When a two-dimensional structure of monoclinic Si3C5 in Cm, monoclinic (2 monolayers) is calculated with LDA (remark: doubtful), the electron affinity χ is 4.50 eV.
We ran PBEsol on a (100) slab of tetragonal ordered Sc0.75In0.25N in I4/mmm, tetragonal (11.3 Å thin film) and found that its electron affinity χ is 2.84 eV.
When the (10-11) surface of TiO2 in P3221 (3.9 Å film) is calculated with HSE06, the electron affinity χ is 4.25 eV. In experiments on TiO2 (phase not stated), the electron affinity is 3.9 eV.
When a (11-20) slab of trigonal ordered Ge2.5Si0.5C in P3m1, trigonal (9.0 Å thin film) is calculated with PBEsol, the electron affinity χ is 4.44 eV.
We ran LDA on a (11-20) slab of rhombohedral indium gallium aluminum phosphide In2GaAl2P5 in R3m, rhombohedral (8.0 Å thin film) and found that its electron affinity χ is 4.32 eV.
We ran PBE on a (110) slab of tetragonal ordered InP0.5As0.5 in I-42d, tetragonal (8.4 Å thin film) and found that its electron affinity χ is 3.95 eV.
When the (100) surface of Si3GeSn2 in Imm2 (8.2 Å film, hydrogen-capped) is calculated with PBE, the electron affinity χ is 3.52 eV.
We ran PBE on the (11-20) surface of GaAlAsSb in R3m (10.6 Å film) and found that its electron affinity χ is 4.28 eV.
When a two-dimensional structure of monoclinic Bi2Sb2SeTe5 in Cm, monoclinic (1-layer) is calculated with LDA (remark: doubtful), the electron affinity χ is 4.54 eV.
We ran PBE on a sheet of WMoSe3Te in C2/m (2 layers) and found that its electron affinity χ is 3.56 eV.
We ran LAK on a two-dimensional structure of SnGeHf2O6 (remark: doubtful) and found that its electron affinity χ is 2.53 eV.
When a (110) slab of orthorhombic Si2CGe in Pmc2_1, orthorhombic (9.0 Å thin film) is calculated with PBE, the electron affinity χ is 4.25 eV.
We ran PBE on a (0001) slab of α-Ga2O3 (6.8 Å thin film) and found that its electron affinity χ is 4.23 eV. As measured, Ga2O3 (C2/m) has an electron affinity of 4 eV.
When a (11-20) slab of rhombohedral ordered CdSe0.5Te0.5 in R3m, rhombohedral (9.1 Å thin film) is calculated with HSE06@PBE, the electron affinity χ is 4.03 eV.
We ran HSE06 on a two-dimensional structure of niobium molybdenum tungsten selenide Nb2MoWSe8 and found that its electron affinity χ is 5.43 eV.
We ran HSE06 on a (010) slab of orthorhombic Ag2GeS3 in Cmc2_1, orthorhombic (10.4 Å thin film) and found that its electron affinity χ is 4.21 eV.
When a two-dimensional structure of 3R-WS2 in R3m, rhombohedral (3 monolayers) is calculated with LDA (remark: doubtful), the electron affinity χ is 4.17 eV.
When a two-dimensional structure of monoclinic ordered Hf0.5Zr0.5S2 in C2/m, monoclinic (1-layer) is calculated with PBE+rVV10L, the electron affinity χ is 5.29 eV.
We ran PBEsol on a (010) slab of monoclinic gallium aluminum sulfide GaAlS3 in Cm, monoclinic (3.6 Å thin film) and found that its electron affinity χ is 4.20 eV.
We ran PBE on a (010) slab of orthorhombic hafnium tin oxide HfSnO4 in Cmmm, orthorhombic (6.9 Å thin film) and found that its electron affinity χ is 4.92 eV.
When a two-dimensional structure of orthorhombic ZnAl2P2I2 in Fmm2, orthorhombic (2 monolayers) is calculated with PBE+D3(BJ) (remark: doubtful), the electron affinity χ is 3.82 eV.
We ran HSE06@PBE on a sheet of In2TeS (remark: doubtful) and found that its electron affinity χ is 3.60 eV.
We ran PBEsol on the (11-20) surface of Mg3P2 in P-3m1 (10.3 Å film) and found that its electron affinity χ is 3.59 eV.
We ran LDA on a (001) slab of monoclinic HfO2 (7.8 Å thin film) and found that its electron affinity χ is 3.43 eV. Measurements on HfO2 (phase not stated) find an electron affinity of 2.5 eV.